Within optB88-vdW//r2SCAN+rVV10, the reaction [C7H18NO2Si]* + Ru(tmm)(CO)3 → [C7H18NO2Si]Ru(tmm)(CO)2* + CO (Ru(tmm)(CO)3 = tricarbonyl(trimethylenemethane)ruthenium) at a full inhibitor layer of (3-aminopropyl)triethoxysilane (bound by APTES + H* → SiC7H18NO2* + C2H6O; 0.7 per nm²) on methylated amorphous SiO₂ with 2.8 × 10¹⁴ Si-CH₃/cm² and 1.4 × 10¹⁴ OH/cm² (SiOCH model) (1.45 nm² cell) (remark: not checked against measurements; one patch of a glass that a learned potential made; the slab may have a lower form) is found to have a reaction energy from the separated reactants to the adsorbed products of 0.00 eV and a ΔEr for non-interacting reactants going to non-interacting products of 0.26 eV.

The reaction O-H* + HfCp(OMe)3 → O-Hf(C5H5)(OMe)2* + MeOH (HfCp(OMe)3 = (cyclopentadienyl)trimethoxohafnium) at a full inhibitor layer of butanethiol (bound by BuSH + OH* → C4H9S* + H2O; 3.3 per nm²) on OH-terminated amorphous HfO₂ (6.7 OH nm⁻²) (1.19 nm² cell) was studied in HSE06-D3(BJ)//r2SCAN+rVV10 (remark: not checked against measurements; a surface atom is drawn up, over an unknown barrier; one patch of a glass that a learned potential made), where its reaction energy from the separated reactants to the adsorbed products equals 0.06 eV and its ΔEr for non-interacting reactants going to non-interacting products equals 0.62 eV.

Within optB88-vdW//r2SCAN+rVV10, the reaction Hf(NMe2)4 → C8H23HfN4* + H* (by C-H scission; Hf(NMe2)4 = tetrakis(dimethylamido)hafnium) at a full inhibitor layer of (3-aminopropyl)triethoxysilane (bound by APTES → SiC7H18NO2* + C2H5O*; 1.3 per nm²) on bare W(110) (1.48 nm² cell) (remark: not checked against measurements; a product has no bond to the surface, and might desorb; the reference layer relaxed to a lower form) is found to have a reaction energy from the separated reactants to the adsorbed products of 0.09 eV.

The reaction Ru(tmm)(CO)3 → Ru(tmm)(CO)3* (between the inhibitors; Ru(tmm)(CO)3 = tricarbonyl(trimethylenemethane)ruthenium) at a full inhibitor layer of butylamine (bound by BuNH2 → C4H10N* + ½ H2; 2.5 per nm²) on bare ruthenium(0001) (1.57 nm² cell) was studied in optB88-vdW//r2SCAN+rVV10 (remark: not checked against measurements; the inhibitors move aside, over an unknown barrier), where its reaction energy from the separated reactants to the adsorbed products equals -2.25 eV.

Within rev-vdW-DF2//r2SCAN+rVV10, the reaction C8H20NSi* + H2 → SiMe2(nBu)(NMe2) + H* at a full inhibitor layer of butyl(dimethylamino)dimethylsilane (bound by SiMe2(nBu)(NMe2) → SiC8H20N* + ½ H2; 2.0 per nm²) on bare molybdenum(110) (1.54 nm² cell) (remark: r2SCAN+rVV10 missed its lab check on layers' densities and losses) is found to have a reaction energy from the separated reactants to the adsorbed products of -0.47 eV, a ΔEr for non-interacting reactants going to non-interacting products of 0.52 eV and an energy of desorption of the volatile product of 0.98 eV.

Within optB88-vdW//r2SCAN+rVV10, the reaction C4H12NSi* → CH3* + C3H9NSi* at a full inhibitor layer of bis(dimethylamino)dimethylsilane (bound by SiMe2(NMe2)2 → SiC4H12N* + C2H6N*; 1.1 per nm²) on clean (100) surface of TiN (1.78 nm² cell) (remark: r2SCAN+rVV10 missed its lab check on layers' densities and losses; the products may lie far above their lowest places) is found to have a ΔEr (products adsorbed on the surface) of 1.44 eV.

Within rev-vdW-DF2//r2SCAN+rVV10, the reaction AlCl3 → AlCl2* + Cl* at a full inhibitor layer of aniline (bound by aniline → C6H6N* + ½ H2; 5.4 per nm²) on bare copper(111) (1.48 nm² cell) (remark: not checked against measurements; includes a rearrangement of the surface) is found to have a reaction energy from the separated reactants to the adsorbed products of -0.52 eV.

The reaction Ru(cymene)(chd·H)* + H2 → RuH(cymene)(chd·H)* + H* (with that H on an atom that held the fragment) on β-Si3N4(0001) with 6.0 OH and 6.0 NH per nm², carrying the product of O-H* + Ru(cymene)(chd) → O-Ru(cymene)(chd·H)* (1.50 nm² cell) was studied in rev-vdW-DF2//r2SCAN+rVV10 (remark: not checked against measurements; a product has no bond to the surface, and might desorb; other bonds change too; the slab has a lower form), where its ΔE_rxn (separated reactants → adsorbed products, surface annealed) equals -0.41 eV.

Within optB88-vdW//r2SCAN+rVV10, the reaction [C5H4N]H* + MoCl5 → [C5H4N]MoCl4* + HCl at a full inhibitor layer of pyridine (bound by pyridine → C5H4N* + H*; 2.0 per nm²), less one molecule per cell, on amorphous MoO₃ slab with a surface OH density of 4.1 per nm², modeling the native oxide on molybdenum (1.46 nm² cell) (remark: not checked against measurements; one patch of a glass that a learned potential made) is found to have a reaction energy from the separated reactants to the adsorbed products of -0.07 eV and a ΔEr for non-interacting reactants going to non-interacting products of 0.59 eV.

The reaction O-H* + Zr(NMe2)4 → O-Zr(NMe2)3* + HNMe2 (Zr(NMe2)4 = tetrakis(dimethylamido)zirconium) on OH-terminated disordered RuO₂ layer on Ru(0001) at 3.8 OH/nm², modelling native ruthenium oxide (1.57 nm² cell) was studied in r2SCAN+rVV10 (remark: not checked against measurements; one patch of a glass that a learned potential made), where its reaction energy from the separated reactants to the adsorbed products equals -4.14 eV, its ΔEr for non-interacting reactants going to non-interacting products equals -2.65 eV, its net reaction energy with reactants and products at infinite separation and the surface annealed equals -2.76 eV and its energy of desorption of the volatile product equals 1.49 eV.

The reaction [C4H9S]* + MoCl5 → Cl* + [C4H9S]MoCl4 at a full inhibitor layer of butanethiol (bound by BuSH + NH2* → C4H9S* + NH3; 3.4 per nm²) on Si(100)(2×1) saturated with one NH₂/H pair per dimer (all NH₂ on one side of the row) (1.18 nm² cell) was studied in optB88-vdW//r2SCAN+rVV10 (remark: not checked against measurements), where its reaction energy from the separated reactants to the adsorbed products equals -1.30 eV and its ΔEr for non-interacting reactants going to non-interacting products equals -0.24 eV.